Calculated properties

Formula & Space group & System & Theory & Result \\
\hline
H$_2$Se$_4$O$_9$ & P1 & - & the Bethe-Salpeter equation (on r2SCAN's bands) & Bethe-Salpeter binding energy E$_b$ of the first singlet exciton 1.568 eV; energy of the first bright exciton relative to the lowest singlet exciton 0.000 meV; energy of the first non-dark singlet exciton relative to the lowest singlet 0.000 meV; total oscillator strength of the lowest bright exciton 2.43 per nm³; lowest bright exciton oscillator strength for optimally polarised light 7.3 per nm³; exciton singlet–triplet splitting 514.7 meV \\
ordered Hf$_{0.25}$Ti$_{0.75}$O$_2$ & Cm & gap: G0W0 & the Bethe-Salpeter equation (on r2SCAN's bands) & Bethe-Salpeter binding energy E$_b$ of the first singlet exciton 0.449 eV; energy of the first bright exciton relative to the lowest singlet exciton 0.000 meV; energy of the first non-dark singlet exciton relative to the lowest singlet 0.000 meV; total oscillator strength of the lowest bright exciton 1.50 per nm³; lowest bright exciton oscillator strength for optimally polarised light 4.5 per nm³; exciton singlet–triplet splitting 32.6 meV \\
SnTe$_2$O$_6$ & P2$_1$/c & gap: G0W0 & the Bethe-Salpeter equation (on r2SCAN's bands) & Bethe-Salpeter binding energy E$_b$ of the first singlet exciton 0.793 eV; energy of the first bright exciton relative to the lowest singlet exciton 0.000 meV; energy of the first non-dark singlet exciton relative to the lowest singlet 0.000 meV; total oscillator strength of the lowest bright exciton 1.33 per nm³; lowest bright exciton oscillator strength for optimally polarised light 4.0 per nm³; exciton singlet–triplet splitting 625.6 meV \\
AlH$_2$SICl$_2$ & P2$_1$ & gap: G0W0 & the Bethe-Salpeter equation (on r2SCAN's bands) & Bethe-Salpeter binding energy E$_b$ of the first singlet exciton 1.208 eV; energy of the first bright exciton relative to the lowest singlet exciton 79 meV; energy of the first non-dark singlet exciton relative to the lowest singlet 0.000 meV; exciton singlet–triplet splitting 303.0 meV \\
CdNa$_2$F$_4$ & Fd-3m & gap: G0W0 & the Bethe-Salpeter equation (on r2SCAN's bands) & Bethe-Salpeter binding energy E$_b$ of the first singlet exciton 1.953 eV; energy of the first bright exciton relative to the lowest singlet exciton 0.000 meV; energy of the first non-dark singlet exciton relative to the lowest singlet 0.000 meV; total oscillator strength of the lowest bright exciton 3.06 per nm³; lowest bright exciton oscillator strength for optimally polarised light 3.1 per nm³; exciton singlet–triplet splitting 517.3 meV \\
B$_4$P$_4$H$_{16}$F$_4$ & P1 & - & the Bethe-Salpeter equation (on r2SCAN's bands) & Bethe-Salpeter binding energy E$_b$ of the first singlet exciton 1.558 eV; energy of the first bright exciton relative to the lowest singlet exciton 0.000 meV; energy of the first non-dark singlet exciton relative to the lowest singlet 0.000 meV; total oscillator strength of the lowest bright exciton 3.99 per nm³; lowest bright exciton oscillator strength for optimally polarised light 12.0 per nm³; exciton singlet–triplet splitting 680.8 meV \\
AlGaH$_4$SeSBrCl$_5$ & P1 & gap: G0W0 & the Bethe-Salpeter equation (on r2SCAN's bands) & Bethe-Salpeter binding energy E$_b$ of the first singlet exciton 1.376 eV; energy of the first bright exciton relative to the lowest singlet exciton 0.000 meV; energy of the first non-dark singlet exciton relative to the lowest singlet 0.000 meV; total oscillator strength of the lowest bright exciton 0.17 per nm³; lowest bright exciton oscillator strength for optimally polarised light 0.5 per nm³; exciton singlet–triplet splitting 472.7 meV \\
GeNbCl$_8$ & Cmmm & - & the Bethe-Salpeter equation (on r2SCAN's bands) & Bethe-Salpeter binding energy E$_b$ of the first singlet exciton 1.684 eV; energy of the first non-dark singlet exciton relative to the lowest singlet 1684 meV; exciton singlet–triplet splitting 393.6 meV \\
In$_4$GeP$_4$F$_{25}$Br & P1 & gap: G0W0 & the Bethe-Salpeter equation (on r2SCAN's bands) & Bethe-Salpeter binding energy E$_b$ of the first singlet exciton 2.250 eV; energy of the first bright exciton relative to the lowest singlet exciton 594 meV; energy of the first non-dark singlet exciton relative to the lowest singlet 0.000 meV; total oscillator strength of the lowest bright exciton 0.29 per nm³; lowest bright exciton oscillator strength for optimally polarised light 0.9 per nm³; exciton singlet–triplet splitting 1178.5 meV \\
Cs2NdIO6 & Fm-3m & gap: G0W0 & the Bethe-Salpeter equation (on r2SCAN's bands) & Bethe-Salpeter binding energy E$_b$ of the first singlet exciton 0.800 eV; energy of the first bright exciton relative to the lowest singlet exciton 659 meV; energy of the first non-dark singlet exciton relative to the lowest singlet 659 meV; total oscillator strength of the lowest bright exciton 1.06 per nm³; lowest bright exciton oscillator strength for optimally polarised light 1.1 per nm³; exciton singlet–triplet splitting 307.0 meV \\
AcKS$_2$ & P6$_3$/mmc & - & the Bethe-Salpeter equation (on r2SCAN's bands) & Bethe-Salpeter binding energy E$_b$ of the first singlet exciton 0.498 eV; energy of the first bright exciton relative to the lowest singlet exciton 106 meV; energy of the first non-dark singlet exciton relative to the lowest singlet 106 meV; total oscillator strength of the lowest bright exciton 1.22 per nm³; lowest bright exciton oscillator strength for optimally polarised light 1.8 per nm³; exciton singlet–triplet splitting 100.6 meV \\
ordered Ba$_{0.5}$Sr$_{0.5}$O & Fd-3m & gap: G0W0 & the Bethe-Salpeter equation (on r2SCAN's bands) & Bethe-Salpeter binding energy E$_b$ of the first singlet exciton 0.466 eV; energy of the first bright exciton relative to the lowest singlet exciton 28 meV; total oscillator strength of the lowest bright exciton 0.61 per nm³; lowest bright exciton oscillator strength for optimally polarised light 0.6 per nm³; exciton singlet–triplet splitting 35.8 meV \\
PdRb$_6$Ge$_4$Cl$_{24}$ & Cm & - & the Bethe-Salpeter equation (on r2SCAN's bands) & Bethe-Salpeter binding energy E$_b$ of the first singlet exciton 2.153 eV; exciton singlet–triplet splitting 552.2 meV; energy of the first non-dark singlet exciton relative to the lowest singlet 1970 meV \\
phospham & P2$_1$2$_1$2$_1$ & - & the Bethe-Salpeter equation (on r2SCAN's bands) & Bethe-Salpeter binding energy E$_b$ of the first singlet exciton 0.602 eV; energy of the first bright exciton relative to the lowest singlet exciton 0.000 meV; energy of the first non-dark singlet exciton relative to the lowest singlet 0.000 meV; total oscillator strength of the lowest bright exciton 1.90 per nm³; lowest bright exciton oscillator strength for optimally polarised light 5.7 per nm³ \\
phosphonium bromide & P4/nmm & - & the Bethe-Salpeter equation (on r2SCAN's bands) & Bethe-Salpeter binding energy E$_b$ of the first singlet exciton 0.561 eV; energy of the first non-dark singlet exciton relative to the lowest singlet 0.000 meV; exciton singlet–triplet splitting 150.6 meV \\
molybdenum trioxide & C2/m & gap: G0W0 & the Bethe-Salpeter equation (on r2SCAN's bands) & Bethe-Salpeter binding energy E$_b$ of the first singlet exciton 1.670 eV; energy of the first bright exciton relative to the lowest singlet exciton 893 meV; energy of the first non-dark singlet exciton relative to the lowest singlet 69 meV; total oscillator strength of the lowest bright exciton 0.81 per nm³; lowest bright exciton oscillator strength for optimally polarised light 2.4 per nm³; exciton singlet–triplet splitting 224.8 meV \\
CuSr$_2$O$_2$Cl & R-3m & - & the Bethe-Salpeter equation (on r2SCAN's bands) & Bethe-Salpeter binding energy E$_b$ of the first singlet exciton 1.345 eV; energy of the first bright exciton relative to the lowest singlet exciton 65 meV; energy of the first non-dark singlet exciton relative to the lowest singlet 65 meV; total oscillator strength of the lowest bright exciton 0.13 per nm³; lowest bright exciton oscillator strength for optimally polarised light 0.2 per nm³; exciton singlet–triplet splitting 325.6 meV \\
Cs$_3$SbF$_6$ & R3 & gap: G0W0 & the Bethe-Salpeter equation (on r2SCAN's bands) & Bethe-Salpeter binding energy E$_b$ of the first singlet exciton 2.014 eV; energy of the first bright exciton relative to the lowest singlet exciton 0.000 meV; energy of the first non-dark singlet exciton relative to the lowest singlet 0.000 meV; total oscillator strength of the lowest bright exciton 1.26 per nm³; lowest bright exciton oscillator strength for optimally polarised light 3.8 per nm³; exciton singlet–triplet splitting 978.6 meV \\
monoclinic AlGaO$_3$ & - & gap: G0W0 & the Bethe-Salpeter equation (on r2SCAN's bands) & Bethe-Salpeter binding energy E$_b$ of the first singlet exciton 0.426 eV; energy of the first bright exciton relative to the lowest singlet exciton 0.000 meV; energy of the first non-dark singlet exciton relative to the lowest singlet 0.000 meV; total oscillator strength of the lowest bright exciton 0.84 per nm³; lowest bright exciton oscillator strength for optimally polarised light 2.5 per nm³ \\
silver cyanate & P2$_1$/m & - & the Bethe-Salpeter equation (on r2SCAN's bands) & Bethe-Salpeter binding energy E$_b$ of the first singlet exciton 0.941 eV; exciton singlet–triplet splitting 433.6 meV; lowest bright exciton oscillator strength for optimally polarised light 0.7 per nm³; total oscillator strength of the lowest bright exciton 0.23 per nm³; energy of the first non-dark singlet exciton relative to the lowest singlet 331 meV; energy of the first bright exciton relative to the lowest singlet exciton 331 meV \\
Na2WO4 & Fd-3m & gap: G0W0 & the Bethe-Salpeter equation (on r2SCAN's bands) & Bethe-Salpeter binding energy E$_b$ of the first singlet exciton 2.991 eV; energy of the first bright exciton relative to the lowest singlet exciton 281 meV; energy of the first non-dark singlet exciton relative to the lowest singlet 281 meV; total oscillator strength of the lowest bright exciton 1.27 per nm³; lowest bright exciton oscillator strength for optimally polarised light 1.3 per nm³; exciton singlet–triplet splitting 521.7 meV \\
AlGaMgSiN$_4$ & I-4 & - & the Bethe-Salpeter equation (on r2SCAN's bands) & Bethe-Salpeter binding energy E$_b$ of the first singlet exciton 0.213 eV; energy of the first bright exciton relative to the lowest singlet exciton 203 meV; energy of the first non-dark singlet exciton relative to the lowest singlet 203 meV; exciton singlet–triplet splitting 19.3 meV \\
BaPb2F6 & P-3m1 & - & the Bethe-Salpeter equation (on r2SCAN's bands) & Bethe-Salpeter binding energy E$_b$ of the first singlet exciton 1.173 eV; energy of the first bright exciton relative to the lowest singlet exciton 73 meV; energy of the first non-dark singlet exciton relative to the lowest singlet 73 meV; total oscillator strength of the lowest bright exciton 8.67 per nm³; lowest bright exciton oscillator strength for optimally polarised light 13.0 per nm³; exciton singlet–triplet splitting 521.0 meV \\
HfTiO4 & P21212 & - & the Bethe-Salpeter equation (on r2SCAN's bands) & Bethe-Salpeter binding energy E$_b$ of the first singlet exciton 0.637 eV; energy of the first bright exciton relative to the lowest singlet exciton 0.000 meV; energy of the first non-dark singlet exciton relative to the lowest singlet 0.000 meV; total oscillator strength of the lowest bright exciton 1.52 per nm³; lowest bright exciton oscillator strength for optimally polarised light 4.5 per nm³; exciton singlet–triplet splitting 77.6 meV \\
ordered Na$_2$Mg$_{0.5}$Hg$_{0.5}$F$_4$ & F-43m & gap: G0W0 & the Bethe-Salpeter equation (on r2SCAN's bands) & Bethe-Salpeter binding energy E$_b$ of the first singlet exciton 2.687 eV; energy of the first non-dark singlet exciton relative to the lowest singlet 3 meV; exciton singlet–triplet splitting 979.9 meV \\
B$_6$O$_7$N$_5$H$_{11}$ & P2$_1$ & - & the Bethe-Salpeter equation (on r2SCAN's bands) & Bethe-Salpeter binding energy E$_b$ of the first singlet exciton 1.640 eV; exciton singlet–triplet splitting 301.8 meV; lowest bright exciton oscillator strength for optimally polarised light 23.0 per nm³; total oscillator strength of the lowest bright exciton 7.66 per nm³; energy of the first non-dark singlet exciton relative to the lowest singlet 4 meV; energy of the first bright exciton relative to the lowest singlet exciton 4 meV \\